Simulation summary

Task: estimate the r²SCAN result for Rh₂SrP₂ (#154).
Answer: m_n* parallel to the (001) plane 0.45 m₀ and electron effective mass along the c axis 0.60 m₀

Task: estimate the r2SCAN+rVV10 result for C10H18N2O6 (P21).
Answer: formation energy -0.49 eV per atom

Q: What does r²SCAN give for SnLi₂Na₄O₅ (#107)?
A: The m_n* parallel to the (001) plane is 0.44 m₀ and the electron effective mass along the c axis is 0.47 m₀.

Q: What does r²SCAN give for AlZnHf (#74)?
A: The shear modulus is 92.9 GPa, the modulus of elasticity in tension is 224 GPa, the ν is 0.20, the ρ is 9.07 g cm⁻³, the K is 126 GPa and the elastic anisotropy index Aᵁ is 0.03.

Task: estimate the r²SCAN result for InTi₄SiN₂ (#187).
Answer: shortest Ti–N distance 2.07 Å, shortest Ti–Si distance 2.65 Å and shortest Ti–In distance 2.97 Å

Task: estimate the r2SCAN+rVV10 shifted to the HSE06 gap result for IrTl₂LiCl₆ (#164).
Answer: direct absorption onset at α = 1 μm⁻¹ 3.48 eV, computed blueshift of the absorption onset from the bandgap 0.24 eV, direct absorption onset at α = 10 μm⁻¹ 5.26 eV, α_dir(589 nm) 0.00 per μm and photovoltaic efficiency limit of a 0.5 μm film from direct optical transitions 1.3 %

Q: What does r²SCAN give for Au₆MgSc₅ (#71)?
A: The average QTAIM charge of Sc is 1.66 e, the average QTAIM charge of Mg is 1.57 e and the average QTAIM charge of Au is -1.65 e.

Task: estimate the r²SCAN result for ScCu₃S₃ (#148).
Answer: B/G 2.07, longitudinal wave velocity 5.50 km s⁻¹, transverse elastic wave velocity v_t 2.98 km s⁻¹, average sound velocity 3.33 km s⁻¹, Debye temp. 391 K and minimal lattice thermal conductivity (k_min) 1.0 W m⁻¹ K⁻¹

Task: estimate the r²SCAN result for AuGeTe (#156).
Answer: shortest Au–Ge distance 2.67 Å and shortest Au–Te distance 2.88 Å

Q: What does r²SCAN give for PdV2O6 (C2/m)?
A: The principal component of the electric field gradient at the vanadium site is 4.24 ×10²¹ V/m², the η_Q(V) is 0.02, the magnitude of C_Q(V) is 5.34 MHz and the highest V NQR frequency is 1.14 MHz.

Q: What does r2SCAN+rVV10 give for K5OBrCl2 (Immm)?
A: The occupation n_3p per K atom is 6.0, the occupied K 3p band centre relative to the VBM is -14.37 eV, the occupation n_2p per O atom is 5.4, the occupied O 2p band centre relative to the VBM is -0.66 eV, the occupation n_4p per Br atom is 5.7 and the occupied Br 4p band centre relative to the VBM is -3.95 eV.

Task: estimate the r²SCAN result for TiYSi₃ (#194).
Answer: mean imaginary dielectric constant ε₂ due to interband transitions at wavelengths of 800 to 2500 nm 29

Task: estimate the r²SCAN result for Nb4C3S (P63/mmc).
Answer: plasma frequency ω_p 4.48 eV, RMS Fermi velocity 5.28 ×10⁵ m/s, electrical resistivity times electron MFP 13.5 ×10⁻¹⁶ Ω m², lowest Drude plasma frequency 2.95 eV, highest plasma frequency ω_p in any direction 5.07 eV and figure of merit ρλ along the optimal transport axis 10.8 ×10⁻¹⁶ Ω m²

Q: What does r²SCAN give for AlZn₂AuBa (#44)?
A: The imaginary part of the interband dielectric function at 3 eV is 8.7 and the imaginary part of the interband dielectric function at 5 eV is 4.4.

Q: What does r2SCAN+rVV10 give for antimony pentafluoride (#87)?
A: The shortest Sb–F distance is 1.86 Å.

Q: What does r²SCAN give for Co₃CaSi₂ (#191)?
A: The occupation n_3d per Co atom is 8.0, the DOS-weighted average of E − E_F over occupied Co 3d states is -1.78 eV, the occupation n_3p per Si atom is 3.1 and the DOS-weighted average of E − E_F over occupied Si 3p states is -3.95 eV.